crystal, space group, case, functional, remark, result
trigonal Nb3Cr2Mo4, P-3m1, in the Nb3W2Mo4 lattice, SCAN, -, calculated band-gap energy 0.00 eV
rhombohedral CaNi4Sb2, R-3m, -, r2SCAN, -, ΔEf -0.38 eV atom⁻¹
hexagonal RuSi, P63/mmc, -, LDA, doubtful, mean Fermi speed 2.323 10⁵ m/s
cubic Ce3FeIn, Pm-3m, -, r2SCAN, -, "ν_VRH 0.343; longitudinal sound velocity vl (polycrystalline) 3.605 km/s; speed of sound (shear waves, polycrystal) 1.765 km/s; Debye characteristic temperature from elastic data 199.4 K"
monoclinic La3Ru2Pb3, C2/m, -, PBEsol+DMFT, -, maximum dynamically screened moment of a d shell in the paramagnetic state 0.087 Bohr magnetons; max. instantaneous d moment 1.486 Bohr magnetons; ratio of the quasiparticle effective mass to the band mass 1.071
cubic Cu2MnGa, Fm-3m, -, MACE-MPA-0 (machine-learned potential), -, mean atomic volume 13.4 A^3/atom
orthorhombic PdCrO4, Cmmm, uud state, PBEsol, -, net magnetization 0.08 μ_B/atom
UPt2Si2, P4/nmm, -, AM05, doubtful: it includes the strain energy of another functional's geometry, ΔEf -0.76 eV atom⁻¹
tetragonal TiMn2Fe5, I4/mmm, -, PBEsol, doubtful: it relaxed to a cell whose proportions differ from the given one's by over 8%, ΔEf -0.08 eV atom⁻¹
PdNiGe2, P4mm, -, r2SCAN, -, mass density 8.935 g/cm3; mean nearest-neighbour distance 2.433 Å; cell length a 3.403 Å; unit-cell parameter c 4.981 Å; avg. NN distance at the Ge site (10 neighbors) 2.684 Å
trigonal ordered Sr0.25Ca0.75Ni, P3m1, -, PBEsol, -, net magnetization 0.01 μ_B/atom
orthorhombic Sr2Cr2O5, Pmmm, in the Sr2Ti2O5 lattice, PBEsol, doubtful, maximum site-projected spin moment 2.548 Bohr magnetons
Co7Sn3, C2/m, -, MACE-MPA-0 (machine-learned potential), without LO-TO splitting, top zone-centre optical mode 234 cm^-1
FeCo4Ni2Pd, Pm, -, SevenNet-0 (machine-learned potential), -, mean atomic volume 11.5 A^3/atom
tetragonal Mn4Fe3Ni, I4/mmm, -, HSE12s, -, calculated band-gap energy 0.00 eV
orthorhombic ZrSi2, Cmcm, "(010) biaxial strain, ε = +1%", PBEsol, -, N(E) within ~0.2 eV of EF 0.232 states/eV per atom; total energy per atom referenced to zero strain 3.054 meV atom⁻¹; half-trace of the in-plane stress tensor (compression negative) 2.959 GPa
SrPd2AsP3, Imm2, +0.8% biaxial strain in the (010) plane, r2SCAN, -, mean atomic volume 20.5 A^3/atom
tetragonal HfFePd6, P4/mmm, "(001) biaxial strain, ε = -2.4%", r2SCAN+rVV10, -, net magnetization 0.55 μ_B/atom
tetragonal Zr3In2Ga, P4/mmm, -, PBEsol, without LO-TO splitting, top zone-centre optical mode 218 cm^-1
cubic TaRhCoZn, F-43m, -, PBEsol+DMFT, -, maximum dynamically screened moment of a d shell in the paramagnetic state 0.447 Bohr magnetons; max. instantaneous d moment 1.458 Bohr magnetons; ratio of the quasiparticle effective mass to the band mass 1.509
rhombohedral Rh4CoSi2, R-3m, uud state, HSE06, -, calculated band-gap energy 0.00 eV
La2Zr2O7 pyrochlore, -, "(111) biaxial strain, ε = +1.2%", RS-DDH, -, calculated band-gap energy 6.18 eV
SrCaMgPAs, Cmc21, +2.4% biaxial strain in the (100) plane, mBEEF, -, mean atomic volume 27.2 A^3/atom
orthorhombic CuCd2GaSe4, Pmn21, -, PBEsol, -, ΔEf -0.49 eV atom⁻¹